{"formula": "AlSe", "sg": "R-3m, No. 166", "xc": "DFT (r2SCAN)", "DOS effective mass of electrons m_de [m₀]": 1.05, "valence-band DOS effective mass [m₀]": 1.15, "average hole effective mass (r2SCAN) [m₀]": 0.51, "minimum energy separation to the next conduction band for states near the CBM [eV]": 1.22, "effective electron mass m_n* in the direction of lowest mass [m₀]": 0.35, "effective electron mass m_n* in the direction of largest mass [m₀]": 0.51}
{"formula": "YF3", "sg": "Immm, No. 71", "xc": "DFT (r2SCAN)", "net magnetic moment μ [μB/atom]": 0.0}
{"formula": "ordered Sn0.5Ge0.5O2", "sg": "P-42_1m, No. 113", "xc": "hybrid DFT (HSE06)", "cell volume per atom [Å^3/atom]": 11}
{"formula": "warwickite MgGaO4B", "case": "neutral missing O atom (v(O)), O-rich regime", "xc": "DFT (r2SCAN)", "formation enthalpy [eV]": 5.7}